Computed values

DFT (r2SCAN) predicts that LaRh2GeN (Cmcm, no. 63) has a resistivity times mean free path along worst axis of 19.2 ×10⁻¹⁶ Ω m².
DFT (r2SCAN) predicts that Ca4Ir intermetallic (I4_1/amd, no. 141) has an absorption of a small sphere in water (400 to 700 nm) of 39 μm²/μm³ and an absorption of a small sphere in water (700 to 1350 nm) of 7.2 μm²/μm³.